According to r2SCAN ΔSCF on r2SCAN+rVV10 geometries, a C atom (bonded to 3 H and C) of intact adsorbed acetic acid on bare amorphous Al2O3 (coverage 0.90 per nm²) (remark: not checked against measurements; one small patch, and a learned potential made the glass; at best metastable, as a reacted form is lower) has a core-level C 1s binding-energy shift (relative to C bonded to 3 H and C in gaseous AcOH) of 0.38 eV, an initial-state part of the C 1s shift (relative to C bonded to 3 H and C in gaseous AcOH) of 1.25 eV and a final-state (screening) part of the C 1s shift (relative to C bonded to 3 H and C in gaseous AcOH) of -0.87 eV.

According to RPBE ΔSCF on r2SCAN+rVV10 geometries, a C atom (in C2H6N; bonded to 3 H and N; one of 2 alike) of the adsorbed product of the step Ti(NMe2)4 → Ti(NMe2)3* + NMe2* on clean Cu(111) surface (coverage 1.14 per nm²) (remark: not checked against measurements; the product may have lower forms) has a core-level C 1s binding-energy shift (relative to C bonded to 3 H and N in gaseous Ti(NMe2)4, a mean over 8 such atoms, after adding the adsorbate-free surface's work function) of -1.00 eV.

According to HSE06 ΔSCF on r2SCAN+rVV10 geometries, a C atom (bonded to 3 H and C) of intact adsorbed EtOH on HfO2(001) (monoclinic, aminated, 3.8 bridging NH2 + 3.8 bridging OH per nm²) (coverage 0.95 per nm²) (remark: not checked against measurements; the surface is metastable, as it has a lower form) has a core-level C 1s binding-energy shift (relative to C bonded to 3 H and C in gaseous EtOH) of -0.24 eV.

At the r2SCAN ΔSCF on r2SCAN+rVV10 geometries level, a C atom (in C2H5; bonded to 2 H and C, and to Ga of the surface) of reacted ZnEt2 (split into C2H5Zn (on Ga and O) and C2H5 (on Ga)) on bare β-Ga2O3(010) (coverage 0.73 per nm²) (remark: not checked against measurements; the surface is metastable, as it has a lower form; other products may be lower) shows a core-level C 1s binding-energy shift (relative to C bonded to 2 H, C and Zn in gaseous ZnEt2) of 0.01 eV, an initial-state part of the C 1s shift (relative to C bonded to 2 H, C and Zn in gaseous ZnEt2) of 1.18 eV and a final-state (screening) part of the C 1s shift (relative to C bonded to 2 H, C and Zn in gaseous ZnEt2) of -1.17 eV.